We ran DFT-PBEsol on TaN in P-62m and found that its theoretical band gap is 0.0 eV. In experiments on it, the band gap is 0 eV (ε, hexagonal, a metal, no gap).
We ran DFT-PBE on a neutral interstitial O atom (Oᵢ) in elemental mercury (Hg) in P6/mmm, No. 191 (supercell size: 27 atoms, reference: pure elements) and found that its ΔE_f is 0.4 eV.
We ran MACE-MPA-0 (machine-learned potential) on BeGePAs in R3m, No. 160 and found that its G_H is 39.68 GPa, its isotropic Young's modulus in the Voigt–Reuss–Hill (VRH) scheme is 103.1 GPa, its C11 is 136.1 GPa, its C12 is 55.69 GPa, its C13 is 53.78 GPa and its C33 is 172.6 GPa.
We ran DFT-PBE on PrCuO2 in R-3m and found that its magnetization M is 0.5 μ_B/atom.